Simulation summary

RbAgPtF6 [P312] / r²SCAN / elastic shear modulus 6.7 GPa / Young modulus 18.4 GPa / Poisson's ratio ν 0.37 / density ρ 4.80 g/cm³ / K 19.0 GPa / elastic anisotropy index Aᵁ 3.1
CrGa2Sb2 [Ibam] / r²SCAN / elastic shear modulus 57.2 GPa / Young modulus 137 GPa / Poisson's ratio ν 0.20 / density ρ 6.96 g/cm³ / K 76.5 GPa / elastic anisotropy index Aᵁ 0.25
Rh5GaAl4 [P4/mmm] / r²SCAN / elastic shear modulus 109 GPa / Young modulus 280 GPa / Poisson's ratio ν 0.28 / density ρ 8.67 g/cm³ / K 216 GPa / elastic anisotropy index Aᵁ 0.03
C9H9NO2S [P-1] / r2SCAN+rVV10 / elastic shear modulus 5.5 GPa / Young modulus 14.6 GPa / Poisson's ratio ν 0.32 / density ρ 1.50 g/cm³ / K 11.4 GPa / elastic anisotropy index Aᵁ 4.0
D03 LaMg3 / r²SCAN / elastic shear modulus 29.0 GPa / Young modulus 69.6 GPa / Poisson's ratio ν 0.20 / density ρ 3.33 g/cm³ / K 38.5 GPa / elastic anisotropy index Aᵁ 0.65
C2H6N4S [P-1] / r2SCAN+rVV10 / elastic shear modulus 4.1 GPa / Young modulus 11.1 GPa / Poisson's ratio ν 0.37 / density ρ 1.46 g/cm³ / K 11.9 GPa / elastic anisotropy index Aᵁ 3.0
CoFe2Se4 [C2/m] / r²SCAN / elastic shear modulus 16.8 GPa / Young modulus 42.5 GPa / Poisson's ratio ν 0.26 / density ρ 5.87 g/cm³ / K 20.0 GPa / elastic anisotropy index Aᵁ 7.1
Y3AlO6 [R-3] / r²SCAN / elastic shear modulus 70.5 GPa / Young modulus 185 GPa / Poisson's ratio ν 0.31 / density ρ 4.96 g/cm³ / K 162 GPa / elastic anisotropy index Aᵁ 0.47
SrCaSe2 [P4/nmm] / r2SCAN+rVV10 / elastic shear modulus 33.4 GPa / Young modulus 81.8 GPa / Poisson's ratio ν 0.23 / density ρ 4.21 g/cm³ / K 49.7 GPa / elastic anisotropy index Aᵁ 0.54
MnAgAu [I4mm] / r²SCAN / elastic shear modulus 28.2 GPa / Young modulus 78.1 GPa / Poisson's ratio ν 0.38 / density ρ 11.9 g/cm³ / K 113 GPa / elastic anisotropy index Aᵁ 18
Au4Ga2Sn5 [C2/m] / r²SCAN / elastic shear modulus 12.0 GPa / Young modulus 34.1 GPa / Poisson's ratio ν 0.42 / density ρ 10.2 g/cm³ / K 64.7 GPa / elastic anisotropy index Aᵁ 7.1
ZrPdPtZn [I-4m2] / r²SCAN / elastic shear modulus 49.3 GPa / Young modulus 135 GPa / Poisson's ratio ν 0.37 / density ρ 11.8 g/cm³ / K 172 GPa / elastic anisotropy index Aᵁ 1.8
FeCo3Al2 [P4/mmm] / r²SCAN / elastic shear modulus 124 GPa / Young modulus 306 GPa / Poisson's ratio ν 0.23 / density ρ 6.95 g/cm³ / K 189 GPa / elastic anisotropy index Aᵁ 0.43
Rh3In [I4/mmm] / r²SCAN / elastic shear modulus 86.7 GPa / Young modulus 229 GPa / Poisson's ratio ν 0.32 / density ρ 11.7 g/cm³ / K 215 GPa / elastic anisotropy index Aᵁ 0.43
LaPd2In2 [P21/m] / r²SCAN / elastic shear modulus 14.2 GPa / Young modulus 40.3 GPa / Poisson's ratio ν 0.43 / density ρ 8.40 g/cm³ / K 89.7 GPa / elastic anisotropy index Aᵁ 4.0
Ag2V2O7 [C2/m] / r²SCAN / elastic shear modulus 21.8 GPa / Young modulus 56.8 GPa / Poisson's ratio ν 0.30 / density ρ 4.41 g/cm³ / K 29.4 GPa / elastic anisotropy index Aᵁ 6.8